r2SCAN+rVV10 predicts that Ca4SeS3 in P2/c has a cell volume per atom of 23.6 Å³/atom. DFT (r2SCAN) gives RbNb2MoRe3Te6 in Pm a cell volume per atom of 30.4 Å³/atom.